Simulation summary

rev-vdW-DF2 gives SiH3Cl adsorbed on Si-terminated C49-TiSi2(021) (axes a < c < b) a shortest bond between an Si atom of the adsorbate and an Si atom of the surface of 2.90 Å, a d_min(Si–Ti), adsorbate Si to surface Ti of 3.04 Å, a d_min(H–Ti), adsorbate H to surface Ti of 1.88 Å, a longest silicon-hydrogen bond length in the adsorbate of 1.55 Å and a d(Si–Cl) in the adsorbate of 2.11 Å.

rev-vdW-DF2 gives SiI3(ads) on Si-terminated t-MoSi2(112) with preadsorbed Si (7.3 nm⁻²) (A = 1.24 nm²) (remark: the surface itself rearranges; the layer rearranges into a lower form than its reference; the search may have missed a lower arrangement of the layer) a shortest bond between an Si atom of the adsorbate and an Si atom of the surface of 2.36 Å and a longest iodine-silicon bond length in the adsorbate of 2.50 Å.